Formula, Symmetry, Method, Remark, Result
HfTaAl2, P4/mmm, PET-OMat-S (machine-learned potential), -, elastic constant C44 114.0 GPa; Poisson's ratio (Hill average) 0.288
Zr₂CO, R-3m, MACE-MPA-0 (machine-learned potential), -, elastic constant C44 98.41 GPa; Poisson's ratio (Hill average) 0.303; longitudinal speed of sound in a polycrystal 7.226 km/s; transverse speed of sound in a polycrystal 3.838 km/s; elastic Debye temperature 547.2 K
In₂S₂Te, I4₁md, PBEsol, -, elastic constant C44 11.64 GPa; Poisson's ratio (Hill average) 0.235; longitudinal speed of sound in a polycrystal 2.606 km/s; transverse speed of sound in a polycrystal 1.534 km/s; elastic Debye temperature 160.9 K
MgLi₂TiSe₄, I-4, PET-MAD-S 1.6 (machine-learned potential), -, elastic constant C44 15.02 GPa; highest zone-centre vibration of the computed cell 334.6 cm⁻¹; Poisson's ratio (Hill average) 0.350; longitudinal speed of sound in a polycrystal 3.746 km/s; transverse speed of sound in a polycrystal 1.801 km/s; elastic Debye temperature 206.4 K
Mo₃AlCN, P-3m1, PET-OMAD-S (machine-learned potential), doubtful: it relaxed to a cell whose proportions differ from the given one's by over 8%, elastic constant C44 123.6 GPa; Poisson's ratio (Hill average) 0.347; longitudinal speed of sound in a polycrystal 6.251 km/s; transverse speed of sound in a polycrystal 3.026 km/s; elastic Debye temperature 442.8 K
ordered ZnSe₀.₄Te₀.₆, R3m, MACE-MPA-0+D3(BJ) (machine-learned potential), -, elastic constant C44 17.11 GPa; Poisson's ratio (Hill average) 0.331; longitudinal speed of sound in a polycrystal 3.821 km/s; transverse speed of sound in a polycrystal 1.919 km/s; elastic Debye temperature 215.6 K
CuIn₃As₂Se₂, P-4m2, PBEsol, -, elastic constant C44 31.58 GPa; Poisson's ratio (Hill average) 0.322; longitudinal speed of sound in a polycrystal 3.985 km/s; transverse speed of sound in a polycrystal 2.041 km/s; elastic Debye temperature 229.2 K
CaYPd₄Ga₂, P-6m2, MACE-MPA-0 (machine-learned potential), -, elastic constant C44 32.13 GPa; Poisson's ratio (Hill average) 0.304; longitudinal speed of sound in a polycrystal 3.957 km/s; transverse speed of sound in a polycrystal 2.100 km/s; elastic Debye temperature 259.2 K
Ti₄AlN₂S, P-6m2, MACE-MPA-0 (machine-learned potential), -, elastic constant C44 123.6 GPa; Poisson's ratio (Hill average) 0.224; longitudinal speed of sound in a polycrystal 8.366 km/s; transverse speed of sound in a polycrystal 4.991 km/s; elastic Debye temperature 705.4 K
Cs2TeCl4Br2, I4/mmm, PET-OMat-S+D3(BJ) (machine-learned potential), -, elastic constant C44 9.43 GPa; Poisson's ratio (Hill average) 0.253; longitudinal speed of sound in a polycrystal 2.387 km/s; transverse speed of sound in a polycrystal 1.373 km/s; elastic Debye temperature 140.4 K
CaNi₂Si₂N, I4/mmm, MACE-MPA-0 (machine-learned potential), -, elastic constant C44 41.34 GPa; Poisson's ratio (Hill average) 0.328; longitudinal speed of sound in a polycrystal 5.338 km/s; transverse speed of sound in a polycrystal 2.701 km/s; elastic Debye temperature 375.1 K
Li₂BaSnO₄, I-42m, SevenNet-l3i5 (machine-learned potential), -, elastic constant C44 25.36 GPa; Poisson's ratio (Hill average) 0.308; longitudinal speed of sound in a polycrystal 4.730 km/s; transverse speed of sound in a polycrystal 2.489 km/s; elastic Debye temperature 338.9 K